Calculated properties

## rutile SnO2, Hg_Sn center, charge 0, spin 1, about D2h symmetry, nucleus: O with 3 Sn at 2.06 to 2.07 Å, 4.68 Å from the atom with the most spin, mean of 2 alike
PBEsol on HSE06 geometries results
isotropic ¹⁷O HFCC: -5.84 MHz
A_dip(¹⁷O) (A∥ = A_iso + 2A_dip): -2.68 MHz
¹⁷O quadrupole coupling constant: 6.66 MHz
Voronoi atomic spin population ρ: 0.032 electrons

## additional Br atom in a-Ta36Si14N50, mean over cells, without zero-point energy
RPBE on rescaled r2SCAN geometries results
remark: not checked against measurements; a most stable site has a host atom moved to another place, and a lower one may have been missed; one hop may have a higher saddle; an unconverged hop may be higher; leaves out a cell with no converged saddle; for H in metallic glasses such barriers are mostly above the measured ones; a learned potential made the glass
diffusion activation energy: 4.22 eV

## θ-Al2O3, Hf_Al–Si_Al pair, charge +1, spin 1/2, on the Al site with 4 O at a mean 1.77 Å and the Al site with 6 O at a mean 1.93 Å, about Cs symmetry, nucleus: Al with 6 O at 1.84 to 2.01 Å, 4.38 Å from the atom with the most spin
r2SCAN on HSE06 geometries results
remark: this charge is never the stable one; the sign means little, as η is near 1
²⁷Al C_Q: -4.45 MHz

## alpha-quartz SiO2 (P3221, No. 154), C_O–F_O pair, net spin 1 μB at charge 0 and 0 μB at charge -1
DFT-HSE06 results
remark: such values missed their lab check
relaxation energy in charge state 0, from the equilibrium geometry of charge state -1: 1.17 eV
Huang–Rhys factor in charge state 0, starting from the geometry of charge state -1: 19
effective vibrational energy ħΩ of the charge 0 state along the 0/-1 configuration coordinate: 52 meV
relaxation energy in charge state -1, from the equilibrium geometry of charge state 0: 1.20 eV
Huang–Rhys factor in charge state -1, starting from the geometry of charge state 0: 18
effective vibrational energy ħΩ of the charge -1 state along the 0/-1 configuration coordinate: 55 meV

## Zr(CH3O) adsorbate on the Si-terminated (021) surface of ZrSi2 (axis setting c < a < b)
RPBE//rev-vdW-DF2 results
remark: the same calculation in rev-vdW-DF2 missed its lab check
formation energy referenced to solid Zr and gas-phase CH4, H2O and H2: -0.99 eV

## O_i near the a-Al2O3/a-InGaZnO4 interface, 3.0 Å into the amorphous InGaZnO4 from interface 2, bonded to 1 In + 1 O + 1 Zn at charge 0, bonded to 1 Al + 2 In + 1 Zn at charge -2, Fermi level at the VBM of amorphous InGaZnO4, against O2 molecules
DFT-HSE06 results
remark: one site in one model; not checked against measurements
formation energy of the 0 charge state: 1.08 eV

## amorphous In-Zn-O with In:Zn = 1:1, O atom (bonded to 2 In and 2 Zn; to 1 In and 2 Zn without the defect; 2.65 Å from the defect) at interstitial H (charge -1; as H on metal; nearest metals Zn at 1.6 Å, In at 2.0 Å, In at 2.7 Å, Zn at 2.7 Å and Zn at 2.8 Å)
HSE06 on r2SCAN geometries results
remark: such values missed their lab check; a learned potential made the glass; usually not the lowest form at this charge; includes a lasting rearrangement of the glass
¹⁷O quadrupolar coupling constant C_Q: 2.77 MHz

## SiH3SiHSiH3 adsorbed on Ni/Si-terminated NiSi(111) precovered with 7.8 Ni per nm², 1.16 nm² cell
optB88-vdW//rev-vdW-DF2 results
remark: the same calculation in rev-vdW-DF2 missed its lab check on clean surfaces; an adsorbed state may be short-lived
formation energy w.r.t. SiH4(g) + H2(g): -3.02 eV
change in adsorption energy relative to the clean surface (positive = weaker binding): -1.82 eV

## H–Si(110) (one H on each surface Si), ordered monolayer of the alkene C20H40 (Si-H* + R-CH=CH2 → Si-CH2CH2R*, R = octadecyl), 4.79 molecules per nm², 2 per cell
rev-vdW-DF2 results
remark: not checked against measurements
energy change per molecule on reaction of the gas with the uncoated surface (negative if energy is released): -2.81 eV
grafting energy per unit area from the vapour onto the ungrafted surface (negative = favourable): -13.5 eV/nm²

## HBr/WC(0001) (W-terminated, clean), coverage 1.14 per nm², reacted: split into Br (on W) and H (on W), 1 Br-H bond opened
vdW-DF2 results
remark: the same calculation in r2SCAN+rVV10 missed its lab check; other products may be lower
reactive chemisorption energy, gas-phase reference (negative = exothermic): -2.87 eV

## cation-codoped polar orthorhombic ZrO2 containing La (12.5% of cation sites) and Mo (6.25% of cation sites), stress-free, one quasi-random Zr26La4Mo2O64 cell
DFT (LDA) results
average clamped static dielectric constant: 31.4
ε_aa(0) at fixed strain, a being the long axis: 23.1
constant-strain static dielectric constant, b-axis component: 33.8
static dielectric constant along the polar c axis at fixed strain: 37.2

## Cl loss from adsorbed CoCl2 to give CoCl* and Cl* on Co/Si-terminated CoSi(100) with 20.5 atoms/nm² of predeposited Co, 1.17 nm² cell
RPBE//rev-vdW-DF2 results
remark: it may split as it lands
reaction barrier measured from the adsorbed reactant: 0.05 eV

## reaction Si2H6* → SiH3SiH2* + H* on Si-terminated NiSi2(111) precovered with 7.8 CO per nm², 1.15 nm² cell
harmonic transition-state theory on r2SCAN+rVV10//rev-vdW-DF2 results
remark: the same calculation in rev-vdW-DF2 missed its lab check on clean surfaces' barriers; the surface itself rearranges; the layer rearranges into a lower form than its reference; the layer has a lower arrangement that the search missed; counts from the reactant's rearranged layer; the top may be too high, as its layer is in a higher form than the reactant's; the layer is metastable; only an estimate, as no saddle converged
log₁₀ of the forward rate constant k_f (s⁻¹) at 200 °C: 5.6
log₁₀ of the forward rate constant k_f (s⁻¹) at 300 °C: 6.7
log₁₀ of the forward rate constant k_f (s⁻¹) at 400 °C: 7.4

## amorphous In-Ga-Zn oxide (In:Ga:Zn = 2:1:1), O vacancy holding one H (charge 0; as H on metal; the missing O was bonded to 2 In and 1 Ga; nearest metals In at 1.7 Å, Ga at 2.0 Å, In at 2.2 Å, Zn at 3.8 Å and In at 3.9 Å)
DFT-r2SCAN results
remark: not checked against measurements; a learned potential made the glass; it may ionize in a larger cell; this form is never the stable one in HSE06
square root of the second central moment of the full EPR spectrum due to In, Ga and H hyperfine interactions: 309.0 mT
root-mean-square width of the entire electron spin resonance spectrum arising from indium, gallium and hydrogen hyperfine interactions (neglecting the nucleus that broadens it most): 198.9 mT
participation ratio P of the spin distribution (~170-atom cell, whole cell = 1): 0.055

## Ru(10-10) whose terrace holds 1.1 F atoms per nm², etch step *RuO2 + *F → RuO2F(g) (the Ru is an adatom, and takes F from the terrace), 0.92 nm² cell
rev-vdW-DF2//r2SCAN+rVV10 results
remark: not checked against measurements; its electronic state is in doubt; r2SCAN+rVV10's magnetism here may be an artefact; the open-shell product is less sure
ΔE_rxn (to separated products): 6.33 eV
desorption energy (E_des) of the gas-phase product: 5.85 eV

## reaction Ni(Cp)* → Ni* + (Cp)* on Al-terminated Ni2Al3(10-11)
optB88-vdW//rev-vdW-DF2 results
remark: the same calculation in rev-vdW-DF2 missed its lab check; a much lower path may exist
reaction barrier measured from the adsorbed reactant: 1.36 eV